Simulation summary

| formula | symmetry | system | theory | remark | energy of formation [eV] |
|---|---|---|---|---|---|
| cubic PdTe2 | Pa-3 | neutral vacant Pd site (VPd), supercell size: 24 atoms, chemical potential limit: Te-rich | DFT (PBE) | doubtful | 0.26 |
| trigonal MoWS2Te2 | P3m1 | neutral vacant Mo site (VMo), 24-atom cell, chemical potentials of the pure elements | DFT (LDA) | doubtful: it includes the strain energy of another functional's geometry | 4.11 |
| hexagonal ordered W0.25Mo0.75Se2 | P-6m2 | neutral vacant Se site (VSe) (site 1 of 4), 36-atom cell, chemical potentials of the pure elements | DFT (LDA) | doubtful: it includes the strain energy of another functional's geometry | 3.22 |
| In2CS | P3m1 | neutral In vacancy (4-fold site), 36-atom cell, from the pure elements | MACE-MPA-0 (machine-learned potential) | - | 1.33 |
| cubic ZnSe | - | neutral vacant Se site (VSe), supercell size: 32 atoms, chemical potential limit: Se-rich | DFT (PBEsol) | - | 3.59 |
| rhombohedral Nb2Li16N8O | R-3 | neutral vacant Li site (VLi) (next to 6 Li and 4 N), 27-atom cell, chemical potentials of the pure elements | DFT (PBE) | - | 2.70 |
| monoclinic SnHfSe2Te2 | Pm | neutral Sn on the Te site (SnTe) (next to 2 Hf and 1 Sn), 24-atom cell, chemical potentials of the pure elements | PBE+D3(BJ) | - | 0.42 |
| RbKAl2F8 | Cmmm | neutral F vacancy (site 1 of 3), 24-atom cell, from the pure elements | r2SCAN+rVV10 | doubtful: it includes the strain energy of another functional's geometry | 7.09 |
| cubic CdTe | - | neutral Te on the Cd site (TeCd), supercell size: 32 atoms, chemical potential limit: Cd-rich | r2SCAN+SOC | doubtful: it includes the strain energy of another functional's geometry | 3.71 |
| C | R-3m | neutral C interstitial, 36-atom cell, from the pure elements | rev-vdW-DF2 | - | 8.37 |
| orthorhombic NiMnF4 | Cmmm | neutral vacant F site (VF) (next to 2 Mn and 1 Ni), 24-atom cell, chemical potentials of the pure elements | WC | doubtful: it includes the strain energy of another functional's geometry | 5.28 |
| OsAl2 | I4/mmm | neutral Al vacancy, under -1.6% of biaxial strain in the (001) plane, 27-atom cell, Os-rich | MACE-MPA-0+D3(BJ) (machine-learned potential) | - | 1.64 |
| cubic NbC | F-43m | neutral H in an interstitial position (H_i), supercell size: 32 atoms, chemical potential limit: C-rich | PET-OMat-S (machine-learned potential) | - | 0.07 |
| willemite-II Si3N4 | I-43d | neutral vacant Si site (VSi), supercell size: 28 atoms, chemical potential limit: Si-rich | rSCAN | doubtful: it includes the strain energy of another functional's geometry | 10.64 |
| orthorhombic ordered AlP0.75As0.25 | Amm2 | neutral vacant P site (VP) (site 2 of 2), referenced to the elemental phases, 32 atoms per supercell, biaxial ε∥ = -1.2% in (001) | MACE-MPA-0 (machine-learned potential) | - | 3.44 |
| antifluorite Mg2Ge | Fm-3m | neutral Li in an interstitial position (Li_i), supercell size: 24 atoms, chemical potential limit: Mg-rich | vdW-DF-C09 | - | 0.13 |
| NbMoC2 | P-3m1 | neutral Nb vacancy, 36-atom cell, from the pure elements | PET-OMat-S (machine-learned potential) | - | 4.41 |
| trigonal Al2GaPAs2 | P3m1 | neutral Ga on the Al site (GaAl) (next to 1 As and 3 P), 24-atom cell, chemical potentials of the pure elements | DFT (PBEsol) | - | 0.34 |
| trigonal SnSSe | P3m1 | neutral F in an interstitial position (F_i), 24-atom cell, chemical potentials of the pure elements | PET-MAD-S 1.6 (machine-learned potential) | doubtful: it includes the strain energy of another functional's geometry | -1.40 |
| TiSnS3Se | P3m1 | neutral Sn interstitial, 24-atom cell, from the pure elements | PBE+D3(BJ) | - | 0.48 |
| tetragonal ordered ZnS0.5Se0.5 | P-4m2 | neutral Zn self-interstitial (Zn_i), 32-atom cell, chemical potentials of the pure elements | MACE-MPA-0+D3(BJ) (machine-learned potential) | - | 2.11 |
| tetragonal CuO | P4_2/mmc | neutral vacant O site (VO), supercell size: 32 atoms, chemical potential limit: Cu-rich | vdW-DF-C09 | doubtful: it includes the strain energy of another functional's geometry | 0.92 |
| tetragonal SiC7 | P-42m | neutral vacant Si site (VSi), (001) biaxial strain ε = +0.8%, 32-atom cell, C-rich limit | MACE-MPA-0 (machine-learned potential) | - | 5.48 |
| triclinic InAlGa10P10As2 | P1 | neutral P self-interstitial (P_i), 24-atom cell, chemical potentials of the pure elements | SevenNet-0+D3(BJ) (machine-learned potential) | - | 0.89 |